At the DFT (r2SCAN) level, Sr6(BP4O16)(PO4) in I-4c2 (remark: signs depend on the cell's orientation) shows a d15 coefficient of 14.6 pC/N and a d31 coefficient of -0.9 pC/N.
At the r2SCAN+rVV10 and r2SCAN level, Sr2CdAs2 in Cmc21 (remark: signs depend on the cell's orientation) shows a d15 coefficient of -0.6 pC/N, a d24 coefficient of -12.3 pC/N, a d31 coefficient of -0.8 pC/N, a d32 coefficient of -13.2 pC/N and a d33 coefficient of 18.2 pC/N.
According to DFT (r2SCAN), KTbP4O12 in P21 (remark: signs depend on the cell's orientation) has a d34 coefficient of -3.2 pC/N and a d36 coefficient of -1.7 pC/N.
According to r2SCAN+U and HSE06, SrLaFeRuO6 in Pc (remark: signs depend on the cell's orientation) has a d31 coefficient of 0.5 pC/N, a d32 coefficient of -0.3 pC/N, a d33 coefficient of -0.3 pC/N and a d35 coefficient of -1.9 pC/N.
According to r2SCAN+U and HSE06, V9S8 (vanadium sulfide) in P1 (remark: signs depend on the cell's orientation) has a d21 coefficient of -0.9 pC/N, a d22 coefficient of -1.5 pC/N, a d23 coefficient of -0.1 pC/N, a d24 coefficient of -3.9 pC/N, a d25 coefficient of 2.5 pC/N and a d26 coefficient of 1.1 pC/N.
According to DFT (r2SCAN), half-Heusler TiRhSb (remark: signs depend on the cell's orientation) has a d14 coefficient of -13.8 pC/N.
At the r2SCAN+rVV10 and r2SCAN level, Sr4OBr6 in P63mc (remark: signs depend on the cell's orientation) shows a d15 coefficient of 2.4 pC/N, a d31 coefficient of 1.7 pC/N and a d33 coefficient of -4.3 pC/N.
According to DFT (r2SCAN), GaAlS3 (gallium aluminum sulfide) in Cc (remark: signs depend on the cell's orientation) has a d11 coefficient of -2.4 pC/N, a d12 coefficient of -1.3 pC/N, a d13 coefficient of 1.0 pC/N, a d15 coefficient of -4.2 pC/N, a d24 coefficient of -5.1 pC/N and a d26 coefficient of -2.0 pC/N.
According to r2SCAN+rVV10 and r2SCAN, Ag2CdSiTe2Se2 in C2 (remark: signs depend on the cell's orientation) has a d14 coefficient of -5.5 pC/N, a d16 coefficient of 9.0 pC/N, a d21 coefficient of 4.9 pC/N, a d22 coefficient of 0.7 pC/N, a d23 coefficient of -4.9 pC/N and a d25 coefficient of -5.6 pC/N.
According to r2SCAN+U and HSE06, Al9CrO12(BO3)2 in P1 (remark: signs depend on the cell's orientation) has a d11 coefficient of 0.1 pC/N, a d12 coefficient of -0.1 pC/N, a d13 coefficient of 0.0 pC/N, a d14 coefficient of -0.1 pC/N, a d15 coefficient of 0.2 pC/N and a d16 coefficient of 0.3 pC/N.
At the r2SCAN+rVV10 and r2SCAN level, HgCd3S4 (mercury cadmium sulfide) in Pmn21 (remark: signs depend on the cell's orientation) shows a d15 coefficient of -19.7 pC/N, a d24 coefficient of -19.4 pC/N, a d31 coefficient of -6.4 pC/N, a d32 coefficient of -6.5 pC/N and a d33 coefficient of 12.3 pC/N.
According to r2SCAN+U and HSE06, ZnMnO2 (zinc manganese oxide) in Pna21 (remark: signs depend on the cell's orientation) has a d15 coefficient of 14.9 pC/N, a d24 coefficient of 14.7 pC/N, a d31 coefficient of 7.1 pC/N, a d32 coefficient of 8.4 pC/N and a d33 coefficient of -15.2 pC/N.
According to r2SCAN+rVV10 and r2SCAN, Ag3NbSe2S2 in Cmm2 (remark: signs depend on the cell's orientation) has a d15 coefficient of 7.1 pC/N, a d24 coefficient of -8.5 pC/N, a d31 coefficient of 3.2 pC/N, a d32 coefficient of -3.3 pC/N and a d33 coefficient of 0.0 pC/N.
At the r2SCAN+rVV10 and r2SCAN level, Cu2InGaTe4 in I-4 (remark: signs depend on the cell's orientation) shows a d14 coefficient of -0.9 pC/N, a d15 coefficient of -0.3 pC/N, a d31 coefficient of -0.1 pC/N and a d36 coefficient of -0.3 pC/N.
According to DFT (r2SCAN), Ag4HgGe2S7 in Cc (remark: signs depend on the cell's orientation) has a d11 coefficient of -0.5 pC/N, a d12 coefficient of -7.5 pC/N, a d13 coefficient of 5.5 pC/N, a d15 coefficient of 10.6 pC/N, a d24 coefficient of -13.2 pC/N and a d26 coefficient of -26.8 pC/N.
According to DFT (r2SCAN), Sr2Sn3O8 (strontium tin oxide) in P63mc (remark: signs depend on the cell's orientation) has a d15 coefficient of 13.7 pC/N, a d31 coefficient of 2.1 pC/N and a d33 coefficient of -3.7 pC/N.
According to DFT (r2SCAN), aluminum nitride in F-43m (remark: signs depend on the cell's orientation) has a d14 coefficient of 2.6 pC/N.
At the r2SCAN+rVV10 and r2SCAN level, BaAg2SiSe2S2 in C2 (remark: signs depend on the cell's orientation) shows a d34 coefficient of -0.4 pC/N and a d36 coefficient of -2.4 pC/N.
At the DFT (r2SCAN) level, Cu2MgSiTeSe3 in Cm (remark: signs depend on the cell's orientation) shows a d31 coefficient of 0.5 pC/N, a d32 coefficient of -3.0 pC/N, a d33 coefficient of 2.8 pC/N and a d35 coefficient of -1.4 pC/N.
At the DFT (r2SCAN) level, itsiite (Ba2CaSi4B2O14) (remark: signs depend on the cell's orientation) shows a d14 coefficient of -4.4 pC/N and a d36 coefficient of -4.3 pC/N.
At the r2SCAN+U level, SrYCoO4 in I4mm (remark: signs depend on the cell's orientation) shows a d15 coefficient of 6.2 pC/N, a d31 coefficient of 1.3 pC/N and a d33 coefficient of -2.5 pC/N.
At the DFT (r2SCAN) level, Sr2Al2GeO7 in P21 (remark: signs depend on the cell's orientation) shows a d34 coefficient of -0.1 pC/N and a d36 coefficient of 7.1 pC/N.
According to DFT (r2SCAN), β-sodium gallate (remark: signs depend on the cell's orientation) has a d15 coefficient of -12.6 pC/N, a d24 coefficient of -6.4 pC/N, a d31 coefficient of 2.3 pC/N, a d32 coefficient of -13.9 pC/N and a d33 coefficient of 16.4 pC/N.
According to DFT (r2SCAN), Ge3Si13 in P1 (remark: signs depend on the cell's orientation) has a d31 coefficient of 0.0 pC/N, a d32 coefficient of 0.0 pC/N, a d33 coefficient of 0.0 pC/N, a d34 coefficient of 0.0 pC/N, a d35 coefficient of 0.0 pC/N and a d36 coefficient of 0.0 pC/N.
According to r2SCAN+U and HSE06, Sr2CoGe2O7 in P-421m (remark: signs depend on the cell's orientation) has a d14 coefficient of 4.2 pC/N and a d36 coefficient of -0.8 pC/N.
At the DFT (r2SCAN) level, Na5Sm4Si4O16F in I-4 (remark: signs depend on the cell's orientation) shows a d14 coefficient of -1.0 pC/N, a d15 coefficient of -0.4 pC/N, a d31 coefficient of -2.1 pC/N and a d36 coefficient of -6.1 pC/N.
At the DFT (r2SCAN) level, Sr2Al2O5 (strontium aluminum oxide) in Ima2 (remark: signs depend on the cell's orientation) shows a d15 coefficient of -12.3 pC/N, a d24 coefficient of -1.4 pC/N, a d31 coefficient of -6.3 pC/N, a d32 coefficient of 1.6 pC/N and a d33 coefficient of 3.2 pC/N.
According to DFT (r2SCAN), Cu2InGaS4 (copper indium gallium sulfide) in I-4 (remark: signs depend on the cell's orientation) has a d14 coefficient of -4.0 pC/N, a d15 coefficient of -0.1 pC/N, a d31 coefficient of -0.6 pC/N and a d36 coefficient of -4.9 pC/N.
At the DFT (r2SCAN) level, potassium sodalite (K4Al3Si3O12Cl) (remark: signs depend on the cell's orientation) shows a d14 coefficient of -0.2 pC/N.
According to DFT (r2SCAN), monoclinic gallium(III) selenide (remark: signs depend on the cell's orientation) has a d31 coefficient of 0.2 pC/N, a d32 coefficient of 1.5 pC/N, a d33 coefficient of -1.4 pC/N and a d35 coefficient of 0.5 pC/N.
At the DFT (r2SCAN) level, 2H-silicon carbide in P63mc (remark: signs depend on the cell's orientation) shows a d15 coefficient of -0.1 pC/N, a d31 coefficient of -0.2 pC/N and a d33 coefficient of 0.6 pC/N.
At the r2SCAN+U and HSE06 level, iron oxyfluoride in Pmn21 (remark: signs depend on the cell's orientation) shows a d15 coefficient of -9.4 pC/N, a d24 coefficient of 5.5 pC/N, a d31 coefficient of -5.6 pC/N, a d32 coefficient of 2.9 pC/N and a d33 coefficient of 5.4 pC/N.